Calculated properties

Q: What does MACE-MPA-0 (machine-learned potential) give for monoclinic Au2CuIn2Pd (#5)?
A: The volume is 18.5 Å³/atom.

Task: estimate the PET-OMAD-S (machine-learned potential) result for tetragonal Ag2CuZr (#119).
Answer: elastic constant C44 59.57 GPa and Poisson's ratio (Hill average) 0.408